DFT results

loss of one Br atom from adsorbed SiH2Br2 to the Mo(111) surface, leaving SiH2Br* and Br* | RPBE//rev-vdW-DF2 (remark: it probably has a faster way to split; the saddle is mainly another motion than the bond's breaking; further bonds break past the saddle) | activation barrier from the adsorbed reactant 0.05 eV | energy of the transition state relative to the gas-phase reactant 0.10 eV
SiH2I2* → SiH2I* + I* on Br-precovered, Si-terminated tetragonal WSi2(112) (6.4 Br/nm²), 1.24 nm² cell | RPBE//rev-vdW-DF2 (remark: the surface itself rearranges; the layer has a lower arrangement that the search missed; the layer rearranges into a higher form than its reference, and a lower one may exist; the reactant is unbound in this method, so this means little) | activation barrier from the adsorbed reactant 2.93 eV
elementary step Ru(acac)2(CO)2(ads) → Ru(acac)(CO)2(ads) + acac(ads) on CH3-precovered Ru(10-15) (4.1 CH3/nm²), 1.69 nm² cell, acac: acetylacetonate | r2SCAN+rVV10//rev-vdW-DF2 (remark: the same calculation in rev-vdW-DF2 missed its lab check on clean surfaces' barriers; DFT didn't follow the whole path) | activation barrier from the adsorbed reactant 0.54 eV
Al(N(CH3)2)2F* → Al(N(CH3)2)2* + F* on the Al-terminated Ni2Al3(10-11) surface | optB88-vdW//rev-vdW-DF2 (remark: the same calculation in rev-vdW-DF2 missed its lab check) | activation barrier from the adsorbed reactant 1.23 eV | energy of the transition state relative to the gas-phase reactant -2.21 eV
reaction Cu(P(CH3)3)(Cp)* → Cu(cyclo[CCHCHCHCH])(P(CH3)3)* + H* on Al/Cu-terminated η2-CuAl(001) (axes b < c < a) | rev-vdW-DF2 (remark: this method missed its lab check) | activation barrier from the adsorbed reactant 1.10 eV | energy of the transition state relative to the gas-phase reactant -0.82 eV
Ta(CH3)(NH)Cl(ads) → Ta(CH3)(NH)(ads) + Cl(ads) on ε-TaN(10-11) (N termination) | r2SCAN+rVV10//rev-vdW-DF2 (remark: the same calculation in rev-vdW-DF2 missed its lab check; an earlier saddle may be higher) | activation barrier from the adsorbed reactant 1.00 eV
RhCl(CO)2(ads) → Rh(CO)2(ads) + Cl(ads) on Rh(111) at a C2H5 precoverage of 5.0 nm⁻², 1.01 nm² cell | r2SCAN+rVV10//rev-vdW-DF2 (remark: the same calculation in rev-vdW-DF2 missed its lab check on clean surfaces' barriers; the layer rearranges into a higher form than its reference, and a lower one may exist; the slab's lower magnetic state isn't used) | activation barrier from the adsorbed reactant 0.15 eV
SiHCl3* → SiHCl2* + Cl* on Br-precovered, Si-terminated NbSi2(10-12) (6.5 Br/nm²), 1.53 nm² cell | optB88-vdW//rev-vdW-DF2 (remark: the same calculation in rev-vdW-DF2 missed its lab check on clean surfaces' barriers; the surface itself rearranges; the layer rearranges into a higher form than its reference, and a lower one may exist) | activation barrier from the adsorbed reactant 2.78 eV | reverse activation barrier from the separately adsorbed products 2.08 eV | energy of the transition state relative to the gas-phase reactant 2.32 eV
the reaction SiH2CH3* → CH3* + SiH2* on Pt(111) | RPBE//rev-vdW-DF2 (remark: the path may rise further; only an estimate, as no saddle converged; further bonds break past the saddle) | activation barrier from the adsorbed reactant 0.00 eV
reaction Hf(MeCp)2(NH)* → Hf(MeCp)2N* + H* on Hf/N-terminated HfN(100) | optB88-vdW//rev-vdW-DF2 (remark: the same calculation in rev-vdW-DF2 missed its lab check; an adsorbate's ring lies on the surface, and has nearly left its metal) | activation barrier from the adsorbed reactant 1.76 eV
loss of one H atom from adsorbed Ir(CH2CHCH2) to the Ir(100) surface, leaving Ir(CH2CHCH)* and H* | RPBE//rev-vdW-DF2 | activation barrier from the adsorbed reactant 0.32 eV
Ir(PF3)* → Ir* + PF3* (IrSi(011), b < a < c, Si-terminated, precovered with 16.5 Si nm⁻²), 1.57 nm² cell | RPBE//rev-vdW-DF2 (remark: the surface itself rearranges; the layer rearranges into a higher form than its reference, and a lower one may exist; only an estimate, as no saddle converged) | activation barrier from the adsorbed reactant 1.06 eV
loss of one H atom from adsorbed CH3N(C)CH2CHCH2 to the Ni(111) surface, leaving CH3N(C)CH2CCH2* and H* | r2SCAN+rVV10//rev-vdW-DF2 (remark: the same calculation in rev-vdW-DF2 missed its lab check) | activation barrier from the adsorbed reactant 0.65 eV
reaction Al(EtCp)Cl2* → Al(EtCp)Cl* + Cl* on Al-terminated NiAl(100) | optB88-vdW//rev-vdW-DF2 (remark: the same calculation in rev-vdW-DF2 missed its lab check; an adsorbate's ring lies on the surface, and has nearly left its metal) | activation barrier from the adsorbed reactant 0.27 eV
the reaction SiI3* → SiI2* + I* on Si/Ti-terminated C54-TiSi2(131) (axes a < b < c) | optB88-vdW//rev-vdW-DF2 (remark: the same calculation in rev-vdW-DF2 missed its lab check) | activation barrier from the adsorbed reactant 0.02 eV
elementary step Al(CH3)2ClF* → Al(CH3)ClF* + CH3* on the Al-terminated D0₂₃-ZrAl3(110) slab | rev-vdW-DF2 (remark: this method missed its lab check) | activation barrier from the adsorbed reactant 0.87 eV
CH3NH(ads) → CH3N(ads) + H(ads) on tetragonal MoSi2(110) (Mo/Si termination) | optB88-vdW//rev-vdW-DF2 (remark: the same calculation in rev-vdW-DF2 missed its lab check) | activation barrier from the adsorbed reactant 1.03 eV
reaction Ni(iPr-dad)2* → Ni(CH3CH(CH3)NCHCHNC(CH3)CH3)(iPr-dad)* + H* on Ni/Si-terminated NiSi(111) precovered with 2.6 H per nm², 1.54 nm² cell, iPr-dad: 1,4-diisopropyl-1,4-diazabutadiene | rev-vdW-DF2 (remark: this method missed its lab check on clean surfaces' barriers) | activation barrier from the adsorbed reactant 0.45 eV
Si2Cl6* splitting into 2 SiCl3* on Si-terminated NiSi2(111) precovered with 15.6 Ni per nm², 1.15 nm² cell | RPBE//rev-vdW-DF2 (remark: only an estimate, as no saddle converged; further bonds break past the saddle; the reactant is unbound in this method, so this means little; the top lies below the separated reactants or products) | activation barrier from the adsorbed reactant -0.09 eV
AlH(CH3)I* → Al(CH3)I* + H* on Al/Cu-terminated θ-CuAl2(101) | rev-vdW-DF2 (remark: this method missed its lab check) | activation barrier from the adsorbed reactant 0.25 eV | energy of the transition state relative to the gas-phase reactant -1.40 eV
surface reaction CH2C(C)NCCHN_ads → CHC(C)NCCHN_ads + H_ads on CoSi2(110), Co/Si termination | optB88-vdW//rev-vdW-DF2 (remark: the same calculation in rev-vdW-DF2 missed its lab check) | activation barrier from the adsorbed reactant 0.60 eV
Al(CH3)2Cl* → Al(CH3)Cl* + CH3* step on a mixed Al/Co-terminated CoAl(110) slab carrying 3.3 co-adsorbed PF3 per nm², 0.91 nm² cell | RPBE//rev-vdW-DF2 (remark: an adsorbate has partly split; the reactant is unbound in this method, so this means little) | activation barrier from the adsorbed reactant 0.16 eV
surface reaction C2H5(a) → CH3CH(a) + H(a) on the Si termination of HfSi(210) (unit cell axes b < c < a) | rev-vdW-DF2 (remark: this method missed its lab check) | activation barrier from the adsorbed reactant 0.69 eV
the reaction PtCl2(CO)2* → PtCl(CO)2* + Cl* on Si-terminated PtSi(011) (axes b < a < c) precovered with 15.8 Si per nm², 1.58 nm² cell | rev-vdW-DF2 (remark: this method missed its lab check on clean surfaces' barriers; the surface itself rearranges; an adsorbed state may be short-lived; the barrier may be too high, as the path starts above the reactants' lowest state; the saddle has no imaginary mode on a rigid slab; the search may have missed a lower arrangement of the layer; the saddle is mainly another motion than the bond's breaking) | activation barrier from the adsorbed reactant 0.39 eV
dissociation of adsorbed SiH3F into adsorbed SiH2F and adsorbed H on the Si-terminated (021) surface of ZrSi2 (c < a < b setting) | rev-vdW-DF2 (remark: this method missed its lab check; the barrier may be too low, as DFT didn't follow the whole path) | activation barrier from the adsorbed reactant 0.25 eV | energy of the transition state relative to the gas-phase reactant -0.23 eV
elementary step Al(N(CH3)3)(ads) → Al(ads) + N(CH3)3(ads) on the mixed Al/Ru-terminated RuAl(110) surface | rev-vdW-DF2 (remark: this method missed its lab check) | activation barrier from the adsorbed reactant 0.77 eV
bond scission step c-[C(CH3)CH2CH2CH2CH2]* → c-[C(CH3)CH2CH2CH2CH]* + H* on the Sc/Si termination of ScSi(010) (lattice constants c < a < b) | rev-vdW-DF2 (remark: this method missed its lab check) | activation barrier from the adsorbed reactant 0.76 eV
dissociation of adsorbed AlH(CH3)2 into adsorbed AlH(CH3) and CH3 on mixed Al/Ir-terminated IrAl(110) precovered with 3.9 aluminum atoms per nm², 1.02 nm² cell | r2SCAN+rVV10//rev-vdW-DF2 (remark: the same calculation in rev-vdW-DF2 missed its lab check on clean surfaces' barriers; it may split as it lands; the saddle is mainly another motion than the bond's breaking) | activation barrier from the adsorbed reactant 0.57 eV
Si3H8* → SiH3SiHSiH3* + H* step on RhSi(011) with Si termination, MnP prototype, axes b < a < c, and 8.8 Cl per nm² preadsorbed, 1.58 nm² cell | r2SCAN+rVV10//rev-vdW-DF2 (remark: the same calculation in rev-vdW-DF2 missed its lab check on clean surfaces' barriers; the barrier may be far too high, as the path may not begin at the reactant's lowest pose; the layer rearranges into a higher form than its reference, and a lower one may exist; the barrier may be too low, as DFT didn't follow the whole path) | activation barrier from the adsorbed reactant 0.66 eV | energy of the transition state relative to the gas-phase reactant -0.17 eV
Si3H8(ads) → SiH3SiHSiH3(ads) + H(ads) over Si-precovered (14.4 per nm²) Ru/Si-terminated RuSi(110) of the CsCl type, 0.97 nm² cell | optB88-vdW//rev-vdW-DF2 (remark: the same calculation in rev-vdW-DF2 missed its lab check on clean surfaces' barriers; the surface itself rearranges) | activation barrier from the adsorbed reactant 0.67 eV | reverse activation barrier from the separately adsorbed products 1.34 eV | energy of the transition state relative to the gas-phase reactant 0.03 eV
the reaction RhCl(CO)2* → Rh(CO)2* + Cl* on Al/Rh-terminated RhAl(110) precovered with 4.0 C2H5 per nm², 1.01 nm² cell | rev-vdW-DF2 (remark: this method missed its lab check on clean surfaces' barriers) | activation barrier from the adsorbed reactant 0.10 eV | energy of the transition state relative to the gas-phase reactant -2.94 eV